Calculated properties

1. orthorhombic Ac2SiO4Te [#57]: G0W0@r2SCAN quasi-particle gap from single-shot GW 4.20 eV
2. triclinic Na3LuY2(P2S6)3 [#1]: G0W0@r2SCAN quasi-particle gap from single-shot GW 4.25 eV
3. Si9C9F [P-3m1]: G0W0@r2SCAN quasi-particle gap from single-shot GW 2.71 eV
4. monoclinic Ga2O3 [#12]: G0W0@r2SCAN quasi-particle gap from single-shot GW 3.43 eV [experiment: Ga2O3 (β, C2/m): band gap = 4.8 eV (298 K)]
5. orthorhombic InAsO4 [#62]: G0W0@r2SCAN quasi-particle gap from single-shot GW 4.86 eV
6. orthorhombic BiScSnO6 [#30]: G0W0@r2SCAN quasi-particle gap from single-shot GW 2.77 eV
7. trigonal Pb3Zr2TiO9 [#156]: G0W0@r2SCAN quasi-particle gap from single-shot GW 4.55 eV
8. Li2CaSiS4 [I-42m]: G0W0@r2SCAN quasi-particle gap from single-shot GW 4.71 eV
9. rhombohedral InSbO3 [#148]: G0W0@r2SCAN quasi-particle gap from single-shot GW 4.64 eV
10. orthorhombic PtBr2F2 [#53]: G0W0@r2SCAN quasi-particle gap from single-shot GW 1.86 eV
11. orthorhombic Li6Ba8Mg2NF23 [#71]: G0W0@r2SCAN quasi-particle gap from single-shot GW 5.18 eV
12. LiBC [P63/mmc]: G0W0@r2SCAN quasi-particle gap from single-shot GW 1.70 eV